Calculated properties

compound & symmetry & system & functional & remark & result \\
\hline
RbWO$_8$P$_2$ & #14 & temperature: 300 K & r2SCAN+U & - & lattice heat conductivity 0.99 W/m-K; lattice thermal conductivity without isotope scattering 1.0 W/m-K; polycrystalline lattice thermal conductivity (100 nm grain size) 0.92 W/m-K; lattice thermal diffusivity (D$_{lat}$) 0.53 mm²/s; heat-capacity-weighted anharmonic linewidth-to-frequency ratio in percent 2.8 \\
scheelite-type dysprosium orthoniobate & - & $\mathrm{Ti_{Nb}}$ & r2SCAN with HSE06 band edges & further charges may be stable; 4f levels left out & ε(+1/−1) − E$_v$ 1.04 eV; E$_c$ − ε(+1/−1) 4.41 eV \\
VMoMnFeAl & R3m & - & r2SCAN + spin-orbit coupling & - & m$_{orb}$(Mn) for M ∥ a 0.020 Bohr magnetons; m$_{orb}$(Fe) for M ∥ a 0.055 Bohr magnetons \\
Pb2Ti3O8 & C2/m & - & r2SCAN+rVV10 and r2SCAN & - & polaron mass for electrons 3.4 m_0 \\
Hf2CrAl & P4/mmm & - & r2SCAN & - & spin wave stiffness D 770 meV Å²; A$_{exch}$ 3.1 pJ/m \\
Zn$_7$MgO$_8$ & #156 & $\mathrm{H_{i}}$, at the chemical potential limit most favorable to the defect & r2SCAN with HSE06 band edges & - & energy of defect formation with the Fermi level at the gap centre 0.41 eV \\
CuNi$_3$ & #59 & - & r2SCAN + spin-orbit coupling & - & magnetocrystalline anisotropy K 0.025 MJ/m³; magnetic anisotropy energy (MAE) 0.0023 meV per magnetic atom \\
NbP(001) (I4$_1$md)/Sr$_2$Ta$_2$O$_7$(010) (Cmcm) & - & - & r2SCAN+rVV10 & - & shortest distance across the interface 3.05 Å; interface dipole barrier 0.03 eV \\
Ti2CrIr & P4/mmm & 193Ir Mössbauer spectrum & r2SCAN & - & ΔE$_Q$(Ir) -2.44 mm/s; EFG tensor eigenvalue V$_{zz}$ for Ir -15.8 ×10²¹ V/m²; asymmetry parameter η of the Ir EFG tensor 0.00 \\
IrAlCl$_6$ & #5 & 193Ir Mössbauer spectroscopy & r2SCAN+rVV10 & - & ΔE$_Q$(Ir) 0.06 mm/s; EFG tensor eigenvalue V$_{zz}$ for Ir 0.34 ×10²¹ V/m²; asymmetry parameter η of the Ir EFG tensor 0.80 \\
MgGeP$_2$(001) (I$\bar{4}$2d)/AlInP$_2$(001) (P$\bar{4}$m2) [zincblende (100)], lattice match 2 & - & - & r2SCAN+rVV10 & - & interface dipole potential step -0.45 eV \\
RhIrPt6 & C2/m & - & r2SCAN & - & asymmetry parameter η of the Rh EFG tensor 0.87; EFG tensor eigenvalue V$_{zz}$ for Ir -0.93 ×10²¹ V/m²; asymmetry parameter η of the Ir EFG tensor 0.28; Ir NQCC (absolute value) 18.3 MHz; highest pure quadrupole resonance frequency of iridium 9.29 MHz \\